Computed values

| compound | symmetry | system | method | result |
|---|---|---|---|---|
| InAlO3 | R3c | neutral O vacancy | r²SCAN | ΔM_tot per vacancy 0.00 μB |
| K15CuSi16O16N16 | P1 | (010) surface | r²SCAN | surface formation energy 0.20 J/m2 |
| Re5GeB2 | I4/mcm, no. 140 | - | r²SCAN | magnetization M 0.00 Bohr magnetons per atom |
| MgNi2Ga | Fm-3m, no. 225 | - | r²SCAN | volume per atom 12.5 Å^3/atom |
| Ni4Ga3Ge | Im-3m, no. 229 | - | r²SCAN | magnetization M 0.00 Bohr magnetons per atom |
| NaY3Si4 | Pmmn | - | r²SCAN | formation enthalpy -0.68 eV/atom |
| Ge2Nb5S10 | Cmcm, no. 63 | - | r²SCAN+rVV10 | K0 68 GPa |
| PbHg32Be7Se40 | P-4, no. 81 | non-spin-polarized | r²SCAN+rVV10 | formation enthalpy -0.34 eV/atom |
| Zn2Sn3Ta2O13 | P21/c, no. 14 | - | r²SCAN | G 71 GPa; Young's modulus 186 GPa |
| ordered Ba0.5Sr0.25Ca0.25F2 | I4/mmm, no. 139 | - | SCAN | density ρ 4.51 g/cm³ |
| Na2LiSi2B6 | P-3m1, no. 164 | - | r²SCAN | mean surface energy of the equilibrium morphology 0.64 J/m2; percentage area of the main crystallographic form in the equilibrium habit 72 %; flatness of the Wulff polyhedron 4.67; elongation of the Wulff shape 1; equilibrium morphology sphericity 0.62; formation energy E_f of 5 nm NPs -0.043 eV/atom |
| Fe5Co2Al | Pmma, no. 51 | - | r²SCAN | magnetization M 2.15 Bohr magnetons per atom |